Calculated properties

r2SCAN+U predicts that MgGaVO4 [P4122, no. 91] has a mean on-site force constant Φ_ii of Mg of 201 N/m, a mean on-site force constant Φ_ii of Ga of 322 N/m, a mean on-site force constant Φ_ii of V of 343 N/m and a mean on-site force constant Φ_ii of O of 235 N/m.